Simulation summary

Formula & Symmetry & Functional & Result \\
\hline
Hf$_3$MoFe$_8$ & No. 160 & DFT-r2SCAN & states at the Fermi level per eV per atom of its element (Hf 5d) 0.37; states at the Fermi level per eV per atom of its element (Mo 4d) 1.10; states at the Fermi level per eV per atom of its element (Fe 3d) 0.43 \\
La$_2$GeSe & No. 15 & r²SCAN+rVV10 & electrons per atom (filled shells, La 5d) 2.0; electrons per atom (filled shells, La 4f) 0.1; band centre from the Fermi level (filled shells, La 4f) -1.42 eV; electrons per atom (filled shells, Ge 4s) 1.4; band centre from the Fermi level (filled shells, Ge 4s) -7.18 eV; electrons per atom (filled shells, Ge 4p) 3.1 \\
skutterudite Co$_2$Ge$_3$S$_3$ & No. 148 & r²SCAN shifted to the HSE06 gap & calculated onset above band gap 0.27 eV; onset of direct absorption at 10 per μm 2.27 eV; direct absorption at 589 nm 6.0 per μm; efficiency of an ideal solar cell 0.5 μm thick by direct absorption 24.7 % \\
CsMnUS3 & Cmcm & r²SCAN+rVV10 & sizes of spin moments (with spin-orbit coupling, Mn) 3.84 μB; sizes of spin moments (with spin-orbit coupling, U) 2.08 μB; net spin moment (with spin-orbit coupling) 2.10 μB per formula unit \\